When calcium silicide (Ca5Si3) (space group #140) is calculated with r2SCAN meta-GGA, the phonon contribution to the Helmholtz free energy (T = 50 K) is 33 meV/atom, the phonon contribution to the Helmholtz free energy (T = 100 K) is 30 meV/atom, the phonon contribution to the Helmholtz free energy (T = 200 K) is 13 meV/atom, the phonon contribution to the Helmholtz free energy (T = 298 K) is -15 meV/atom, the phonon contribution to the Helmholtz free energy (T = 600 K) is -142 meV/atom and the phonon contribution to the Helmholtz free energy (T = 1000 K) is -370 meV/atom. When niobium oxide (NbO2) (space group #12) is calculated with r2SCAN meta-GGA, the phonon contribution to the Helmholtz free energy (T = 50 K) is 68 meV/atom, the phonon contribution to the Helmholtz free energy (T = 100 K) is 67 meV/atom, the phonon contribution to the Helmholtz free energy (T = 200 K) is 59 meV/atom, the phonon contribution to the Helmholtz free energy (T = 298 K) is 44 meV/atom, the phonon contribution to the Helmholtz free energy (T = 600 K) is -38 meV/atom and the phonon contribution to the Helmholtz free energy (T = 1000 K) is -203 meV/atom. We ran r2SCAN+SOC on electrons in cadmium zinc tin antimonide (CdZnSn2Sb4) (space group #82) (remark: The undoped crystal's own electrons and holes change the coefficient by 10 μV/K or more up to 10¹⁸ per cm³ at 300 K, up to 10¹⁹ at 600 K and up to 10¹⁹ at 900 K, and the second set's often at heavier doping and lower temperature too. Those values hang on the gap, and on giving electrons and holes the same relaxation time. r2SCAN usually makes a gap too narrow) and found that its maximum power factor per unit relaxation time (PF/τ) for Seebeck magnitudes ≥ 100 μV/K at 300 K is 4.1 ×10¹⁰ W/(m K² s) and its maximum power factor per unit relaxation time (PF/τ) for Seebeck magnitudes ≥ 100 μV/K at 600 K is 25 ×10¹⁰ W/(m K² s). When SrTi4(AsO4)6 (space group #148) is calculated with r2SCAN meta-GGA, the low-frequency dielectric constant is 17.3.